ωB97M-V//ωB97X-D3(BJ) predicts that the gas-phase dissociative electron attachment e⁻ + PMe2(NCO) → PMe2⁻ + NCO (remark: not checked against measurements) has a thermochemical threshold energy at 0 K of 3.31 eV.
ωB97M-V//ωB97X-D3(BJ) gives the gas-phase dissociative electron attachment e⁻ + phenol → Ph + OH⁻ (remark: not checked against measurements) a thermochemical threshold energy at 0 K of 3.08 eV.
B2GP-PLYP-D3(BJ)//ωB97X-D3(BJ) gives H⁺ fragment ion production via e⁻ + MoH3 → MoH2 + H⁺ + 2e⁻ in the gas phase (remark: not checked against measurements) a thermochemical threshold energy at 0 K of 15.95 eV.
PBE0-D3(BJ)//ωB97X-D3(BJ) predicts that the gas-phase dissociative ionization e⁻ + ZrMeCl2 → ZrCl2 + CH3⁺ + 2 e⁻ (remark: not checked against measurements) has a thermochemical threshold energy at 0 K of 13.08 eV.
ωB97M-V//ωB97X-D3(BJ) predicts that H atom elimination from Re(O)H upon gas-phase electron capture to leave the ReO⁻ anion (remark: not checked against measurements; a ground state's spin is unsure) has a thermochemical threshold energy at 0 K of 1.65 eV.
ωB97M-V//ωB97X-D3(BJ) predicts that the formation of the CF2CCl⁺/F⁻ ion pair in electron collisions with free C2F3Cl molecules (parent molecule: chlorotrifluoroethylene) (remark: not checked against measurements; a ground state's spin is unsure) has a thermochemical threshold energy at 0 K of 11.08 eV.
B2GP-PLYP-D3(BJ)//ωB97X-D3(BJ) gives the gas-phase ion-pair formation e⁻ + TiCpF → TiF⁺ + Cp⁻ + e⁻ (remark: not checked against measurements) a thermochemical threshold energy at 0 K of 9.58 eV.
r2SCAN-D4//ωB97X-D3(BJ) predicts that the gas-phase dissociative ionization e⁻ + ZrF4(OMe2) → ZrF4⁺ + Me2O + 2 e⁻ (remark: not checked against measurements) has a thermochemical threshold energy at 0 K of 14.30 eV.
CCSD(T)//ωB97X-D3(BJ) gives the gas-phase ion-pair formation e⁻ + ZrEtCl → ZrCl⁺ + C2H5⁻ + e⁻ (remark: not checked against measurements; a ground state's spin is unsure) a thermochemical threshold energy at 0 K of 9.78 eV.
r2SCAN-D4//ωB97X-D3(BJ) gives the gas-phase dissociative electron attachment e⁻ + GeF4(SMe2) → GeF4⁻ + Me2S (remark: not checked against measurements) a thermochemical threshold energy at 0 K of -0.97 eV.
PBE0-D3(BJ)//ωB97X-D3(BJ) gives Br atom elimination from CFClBr2 upon gas-phase electron capture to leave the CFClBr⁻ anion (remark: not checked against measurements) a thermochemical threshold energy at 0 K of 0.41 eV.
B2GP-PLYP-D3(BJ)//ωB97X-D3(BJ) gives the gas-phase ion-pair formation e⁻ + Ta(OMe)3 → Ta(OMe)2⁺ + OCH3⁻ + e⁻ (remark: not checked against measurements; a ground state's spin is unsure) a thermochemical threshold energy at 0 K of 9.92 eV.
r2SCAN-D4//ωB97X-D3(BJ) predicts that Cl atom elimination from ZrCl2(NH2) upon gas-phase electron capture to leave the ZrCl(NH2)⁻ anion (remark: not checked against measurements) has a thermochemical threshold energy at 0 K of 4.73 eV.
PBE0-D3(BJ)//ωB97X-D3(BJ) predicts that the gas-phase ion-pair formation e⁻ + AlH(OH) → AlH⁺ + OH⁻ + e⁻ (remark: not checked against measurements) has a thermochemical threshold energy at 0 K of 10.58 eV.
r2SCAN-D4//ωB97X-D3(BJ) predicts that the gas-phase ion-pair formation e⁻ + Hf(MeCp)Me → Hf(MeCp)⁺ + CH3⁻ + e⁻ (remark: not checked against measurements; a ground state's spin is unsure) has a thermochemical threshold energy at 0 K of 8.90 eV.
CCSD(T)//ωB97X-D3(BJ) predicts that Br-atom loss on electron ionization of gaseous ZnFBr (products: ZnF⁺ + Br + 2 e⁻) (remark: not checked against measurements) has a thermochemical threshold energy at 0 K of 13.25 eV.